Simulation summary

crystal  case  functional  bond length of the newly formed O–Al bond in the product state [Å]
(11-20)-oriented α-AlF₃  ligand transfer F* + Sn(acac)2 → acac* + SnF(acac), which hands acac to a top Al atom (originally bonded to 5 F), periodic surface cell, 1.39 nm² in area  r2SCAN+rVV10  1.80